Compound	Symmetry	Case	Method	Remark	Result
Ge in place of one Ti atom 5.1 Å below the Si/Ti-terminated Ti5Si3(0001) surface	-	Ge relaxes off the site	BEEF-vdW on rescaled rev-vdW-DF2 geometries	the same calculation in rev-vdW-DF2 missed its lab check on pure metals	substitutional formation energy E_form (Ge supplied by solid germanium, Ti removed to solid titanium) 2.51 eV
SiHCl3(ads) → SiCl3(ads) + H(ads) on iPr-dad-precovered (0.6 nm⁻²) Ni/Si-terminated NiSi(111)	-	1.54 nm² cell, iPr-dad: 1,4-diisopropyl-1,4-diazabutadiene	rev-vdW-DF2	-	silicon-hydrogen distance in the activated complex (bond being broken) 1.55 Å; magnitude of the imaginary frequency at the transition state in the rigid-slab approximation 89 cm⁻¹; net adsorbate charge at the transition state from Bader analysis -0.14 e; ZPVE correction to the forward barrier height -0.03 eV
silicon (100) surface in the 2×1 reconstruction with one hydrogen atom at each end of every dimer	-	etch step (*Si)2(*SiH)SiH + CF3(g) → (*Si)2(*SiH)Si• + CHF3(g) (CF3• taking H), 1.18 nm² supercell	HSE06-D3(BJ)//r2SCAN+rVV10	not checked against measurements	initial-state adsorption energy Ead (negative for binding) -0.14 eV; E(separated products) − E(separated reactants) -1.25 eV; reaction energy from separated reactants to adsorbed products -1.41 eV; desorption energy of the gas-phase product 0.17 eV
(3OH + H2O)/GaN(0001) with one adsorbate on each top-layer Ga	-	surface Ga atom (bonded to 3 N, and to Cl of the adsorbate; 1.9 Å below the adsorbate-free surface's top heavy atom) beside reacted SiMe3Cl (split into C3H10OSi (with OH from the slab, with no bond to the surface) and Cl (on Ga)), θ = 0.95 nm⁻²	r2SCAN on r2SCAN+rVV10 geometries	the slab has an unscreened polarization field; the surface is metastable, as it has a lower form; other products may be lower	ground-state Bader charge of Ga 1.61 e; final-state Bader charge of Ga, including the core-hole charge 1.93 e
interstitial H near SiO2-covered polar faces of Al0.25Ga0.75N	-	2.4 Å into the amorphous SiO2 from interface 1, the metal face, (0001), of Al0.25Ga0.75N against SiO2, bonded to 1 O at charge +1, bonded to 1 Al + 1 Si at charge -1, Fermi level at the VBM of Al0.25Ga0.75N, against H2 molecules	HISS	one site in one model; not checked against measurements	defect formation energy in charge state +1 -3.17 eV
surface-hydroxylated α-Al2O3(0001) with bridge-bonded OH at an areal density of 15.3 nm⁻²	-	band of the Si-O stretch of O bonded to two Al and Si (one mode per cell) at the reacting site before the step O-H* + O-SiMe2(NMe2)* → (O)2SiMe2* + HNMe2 (earlier: SiMe2(NMe2)2 binds at O-H and loses NMe2 as HNMe2), 1.4 nm² supercell	rev-vdW-DF2	-	average length of the stretching bonds 1.657 Å
oxygen-deficient Al-doped rutile TiO2 (2 Ti-site Al and 1 O vacancy in 8 f.u.)	-	lowest arrangement found, (110) film strained 50% of the way to the lattice of IrO2, space group Cm	r2SCAN+rVV10	not checked against measurements; the film keeps a shear from its dopants' order	strain applied to the film plane via the basal-plane lattice parameter (tension positive) -0.66 %; in-plane strain ε∥ applied via c (> 0 for tension) 3.51 %
IrAl3	P6_3/mmc, No. 194	free-standing (0001) nanofilm (thickness 0.77 nm), 6-atomic-layer slab with two Al-terminated surfaces, each cleaved 1.32 Å above the underlying mixed Al–Ir layer	RPBE on rescaled r2SCAN geometries	-	density of states at the Fermi level 0.344 states/(eV atom)
gas-phase dissociative ionization e⁻ + BPhCl2 → BCl2 + Ph⁺ + 2 e⁻	-	-	B2GP-PLYP-D3(BJ)//ωB97X-D3(BJ)	not checked against measurements	thermochemical onset at 0 K 13.30 eV
isolated Sn adatom on Pt(111)	-	-	transition-state theory on RPBE with r2SCAN+rVV10's prefactor	the same calculation in r2SCAN+rVV10 missed its lab check on barriers	jump rate per path along the easiest diffusion direction at 25 °C 3.4e+09 s⁻¹; jump rate per path along the easiest diffusion direction at 100 °C 1.2e+10 s⁻¹; jump rate per path along the easiest diffusion direction at 250 °C 5e+10 s⁻¹
amorphous In-Zn oxide (In:Zn = 1:3)	-	Zn atom (bonded to 4 O at 2.00 to 2.06 Å), defect-free, quenched sample 7	r2SCAN with semicore states	such values missed their lab check; a learned potential made the glass	⁶⁷Zn NQCC (C_Q) 35.4 MHz
β-Si3N4(0001) (6.0 NH2/nm², 6.0 NH/nm²)	-	Si atom (in Cl5H5HfN3Si2; bonded to 2 N, 2 Cl and Si) of the adsorbed product of the step Hf-N-H* + Si2Cl6 → Hf-N-Si(SiCl3)Cl2* + HCl (earlier: HfCl4 binds at N-H and loses Cl as HCl, then NH3 replaces the grafted group's Cl with NH2, releasing HCl (three times); SiCl3 = trichlorosilyl), θ = 0.67 nm⁻²	r2SCAN+rVV10	the product may have lower forms	shortest Si–N bond length 1.70 Å; length of the longest silicon–nitrogen bond 1.91 Å; shortest Si–Cl bond length 2.09 Å; length of the longest silicon–chlorine bond 2.35 Å; d(Si–Si) 2.37 Å; Δz above the uppermost heavy atom of the adsorbate-free surface 3.2 Å